DFT results

tetragonal MnTe2Zn (P-4m2) | Boltzmann equation in r2SCAN+rVV10 (remark: without scattering by spins) | lattice thermal conductivity anisotropy ratio κ_max/κ_min at room temperature (BTE, r2SCAN): 1.11 | smallest eigenvalue of the κL tensor at room temperature (r2SCAN-BTE): 9.27 W m-1 K-1 | mean phonon thermal conductivity κph at room temperature calculated using r2SCAN with van der Waals corrections: 9.96 W m-1 K-1
orthorhombic Fe2OS2Sr (Pmmn) | Boltzmann equation in r2SCAN (remark: without scattering by spins) | lattice thermal conductivity anisotropy ratio κ_max/κ_min at room temperature (BTE, r2SCAN): 1.45 | smallest eigenvalue of the κL tensor at room temperature (r2SCAN-BTE): 3.79 W m-1 K-1 | mean phonon thermal conductivity at room temperature calculated with the r2SCAN functional: 4.38 W m-1 K-1
tetragonal MgP4Si2Zn (I-4) | Boltzmann equation in r2SCAN | lattice thermal conductivity anisotropy ratio κ_max/κ_min at room temperature (BTE, r2SCAN): 1.01 | smallest eigenvalue of the κL tensor at room temperature (r2SCAN-BTE): 19.44 W m-1 K-1 | r2SCAN average phonon linewidth-to-frequency ratio at room temperature: 0.7 % | average lattice thermal conductivity at room temperature from the Boltzmann transport equation with r2SCAN: 19.48 W m-1 K-1
Mg3Ga2S6 (R3) | Boltzmann equation in r2SCAN | lattice thermal conductivity anisotropy ratio κ_max/κ_min at room temperature (BTE, r2SCAN): 1.01 | smallest eigenvalue of the κL tensor at room temperature (r2SCAN-BTE): 6.15 W m-1 K-1 | r2SCAN average phonon linewidth-to-frequency ratio at room temperature: 1.4 % | average lattice thermal conductivity at room temperature from the Boltzmann transport equation with r2SCAN: 6.20 W m-1 K-1
orthorhombic AlEr2S (Cmcm) | Boltzmann equation in r2SCAN (remark: without scattering by electrons; metallic, and in good metals electrons carry most of the heat; the lattice part leaves out scattering by electrons, so may be too high) | lattice thermal conductivity anisotropy ratio κ_max/κ_min at room temperature (BTE, r2SCAN): 1.74 | smallest eigenvalue of the κL tensor at room temperature (r2SCAN-BTE): 5.85 W m-1 K-1 | mean phonon thermal conductivity at room temperature calculated with the r2SCAN functional: 8.25 W m-1 K-1
hexagonal CdMoN2 (P6_3/mmc) | Boltzmann equation in r2SCAN (remark: without scattering by electrons; metallic, and in good metals electrons carry most of the heat; the lattice part leaves out scattering by electrons, so may be too high) | lattice thermal conductivity anisotropy ratio κ_max/κ_min at room temperature (BTE, r2SCAN): 4.31 | smallest eigenvalue of the κL tensor at room temperature (r2SCAN-BTE): 4.61 W m-1 K-1 | average lattice thermal conductivity at room temperature from the Boltzmann transport equation with r2SCAN: 14.77 W m-1 K-1 | r²SCAN κl,avg at room temperature and grain size d = 50 nm: 10.2 W m-1 K-1
tetragonal CdSb4Sn2Zn (I-4) | Boltzmann equation in r2SCAN+rVV10 (remark: without scattering by electrons) | lattice thermal conductivity anisotropy ratio κ_max/κ_min at room temperature (BTE, r2SCAN): 1.06 | smallest eigenvalue of the κL tensor at room temperature (r2SCAN-BTE): 7.06 W m-1 K-1 | average lattice thermal conductivity at room temperature from the Boltzmann transport equation with r2SCAN: 7.32 W m-1 K-1
tetragonal AlCdInS4 (I-4) | Boltzmann equation in r2SCAN+rVV10 | lattice thermal conductivity anisotropy ratio κ_max/κ_min at room temperature (BTE, r2SCAN): 1.15 | smallest eigenvalue of the κL tensor at room temperature (r2SCAN-BTE): 5.83 W m-1 K-1 | mean relative phonon linewidth at room temperature (dispersion-corrected r2SCAN): 1.5 % | average lattice thermal conductivity at room temperature from the Boltzmann transport equation with r2SCAN: 6.12 W m-1 K-1
cubic Cu3S4V (P-43m) | Boltzmann equation in r2SCAN | lattice thermal conductivity anisotropy ratio κ_max/κ_min at room temperature (BTE, r2SCAN): 1.00 | smallest eigenvalue of the κL tensor at room temperature (r2SCAN-BTE): 8.62 W m-1 K-1 | average relative linewidth ⟨Γ/ω⟩ at room temperature from the r2SCAN phonon Boltzmann equation: 1.73 % | mean phonon thermal conductivity at room temperature calculated with the r2SCAN functional: 8.62 W m-1 K-1
rhombohedral Ac6NpO12 (R-3) | Boltzmann equation in r2SCAN (remark: without scattering by spins) | lattice thermal conductivity anisotropy ratio κ_max/κ_min at room temperature (BTE, r2SCAN): 1.14 | smallest eigenvalue of the κL tensor at room temperature (r2SCAN-BTE): 4.14 W m-1 K-1 | average lattice thermal conductivity at room temperature from the Boltzmann transport equation with r2SCAN: 4.33 W m-1 K-1 | r²SCAN κl,avg at room temperature and grain size d = 50 nm: 2.2 W m-1 K-1
tetragonal cadmium diarsenide (CdAs2) (I4_122) | Boltzmann equation in r2SCAN+rVV10 | lattice thermal conductivity anisotropy ratio κ_max/κ_min at room temperature (BTE, r2SCAN): 2.03 | smallest eigenvalue of the κL tensor at room temperature (r2SCAN-BTE): 2.72 W m-1 K-1 | mean relative phonon linewidth at room temperature (dispersion-corrected r2SCAN): 1.8 % | average lattice thermal conductivity at room temperature from the Boltzmann transport equation with r2SCAN: 3.65 W m-1 K-1
monoclinic Cd2HgS3 (Cc) | Boltzmann equation in r2SCAN+rVV10 | lattice thermal conductivity anisotropy ratio κ_max/κ_min at room temperature (BTE, r2SCAN): 1.23 | smallest eigenvalue of the κL tensor at room temperature (r2SCAN-BTE): 0.83 W m-1 K-1 | average relative linewidth ⟨Γ/ω⟩ at room temperature from the r2SCAN phonon Boltzmann equation: 3.50 % | average lattice thermal conductivity at room temperature from the Boltzmann transport equation with r2SCAN: 0.95 W m-1 K-1
rhombohedral GeInTe (R-3m) | Boltzmann equation in r2SCAN+rVV10 (remark: without scattering by electrons) | lattice thermal conductivity anisotropy ratio κ_max/κ_min at room temperature (BTE, r2SCAN): 7.87 | smallest eigenvalue of the κL tensor at room temperature (r2SCAN-BTE): 1.70 W m-1 K-1 | average lattice thermal conductivity at room temperature from the Boltzmann transport equation with r2SCAN: 9.50 W m-1 K-1 | orientationally averaged lattice contribution to the thermal conductivity for a crystallite size of 20 nm at room temperature (vdW-corrected r2SCAN): 2.36 W m-1 K-1
CaAsP2 (P-1) | Boltzmann equation in r2SCAN (remark: without scattering by electrons) | lattice thermal conductivity anisotropy ratio κ_max/κ_min at room temperature (BTE, r2SCAN): 1.81 | smallest eigenvalue of the κL tensor at room temperature (r2SCAN-BTE): 2.85 W m-1 K-1 | mean phonon thermal conductivity at room temperature calculated with the r2SCAN functional: 4.1 W m-1 K-1
monoclinic FeO6SbY (C2) | Boltzmann equation in r2SCAN (remark: without scattering by spins) | lattice thermal conductivity anisotropy ratio κ_max/κ_min at room temperature (BTE, r2SCAN): 1.31 | smallest eigenvalue of the κL tensor at room temperature (r2SCAN-BTE): 6.72 W m-1 K-1 | mean phonon thermal conductivity at room temperature calculated with the r2SCAN functional: 7.9 W m-1 K-1
Sr2Fe3O3Se2 (Pbam) | Boltzmann equation in r2SCAN (remark: without scattering by spins) | lattice thermal conductivity anisotropy ratio κ_max/κ_min at room temperature (BTE, r2SCAN): 2.75 | smallest eigenvalue of the κL tensor at room temperature (r2SCAN-BTE): 1.33 W m-1 K-1 | mean phonon thermal conductivity at room temperature calculated with the r2SCAN functional: 2.33 W m-1 K-1